Simulation summary

orthorhombic CdPbGeO4 (Pmc2_1, orthorhombic), +1.6% equibiaxial strain in (100) by HSEsol+SOC => strain energy Es 3.374 meV per atom, mean in-plane stress σ∥ (positive = tensile) 2.452 GPa
HfPtSi (F-43m), +1% uniaxial strain along [001] by SCAN => strain energy Es 0.940 meV per atom, stress along the uniaxial loading direction (positive for tension) 1.709 GPa
15R-silicon carbide, +1.6% equibiaxial strain in (11-20) by r²SCAN => strain energy Es 9.308 meV per atom, mean in-plane stress σ∥ (positive = tensile) 8.810 GPa
monoclinic PbBrI (P2_1/m, monoclinic), +1% equibiaxial strain in (100) by rVV10 => strain energy Es 0.608 meV per atom, mean in-plane stress σ∥ (positive = tensile) 0.241 GPa
Ca6S5Se (C2/m), -1% uniaxial strain along [100] by LDA => strain energy Es 0.682 meV per atom, stress along the uniaxial loading direction (positive for tension) -0.984 GPa
monoclinic GaAlSSe2 (Cc, monoclinic), -3% equibiaxial strain in (001) by PBEsol => strain energy Es 12.16 meV per atom, mean in-plane stress σ∥ (positive = tensile) -3.037 GPa
orthorhombic MgCd3Te4 (Pmm2, orthorhombic), applied [001]–[010] shear of +2.4% by PBEsol => strain energy Es 1.134 meV per atom, shear stress τ 0.447 GPa
cubic Na3TeF (Pm-3m, cubic), ε_[111] = +1.2%, uniaxial by PBEsol => strain energy Es 0.466 meV per atom, stress along the uniaxial loading direction (positive for tension) 0.610 GPa
β-tin (I4_1/amd, tetragonal), +1.5% [100] uniaxial strain, lateral dimensions fixed by SevenNet-l3i5 (machine-learned potential) => strain energy Es 1.304 meV per atom, stress along the uniaxial loading direction (positive for tension) 0.947 GPa
tetragonal MgPtPd2 (P4/mmm, tetragonal), -2% equibiaxial strain in (001) by HSE06 (remark: doubtful) => strain energy Es 5.323 meV per atom
orthorhombic Na2Pd3O4 (Immm, orthorhombic), ε_[001] = -2%, uniaxial by PBEsol => strain energy Es 1.713 meV per atom, stress along the uniaxial loading direction (positive for tension) -2.305 GPa
trigonal Al2NP (P3m1, trigonal), +0.5% equibiaxial strain in (0001) by r²SCAN => strain energy Es 0.487 meV per atom, mean in-plane stress σ∥ (positive = tensile) 1.128 GPa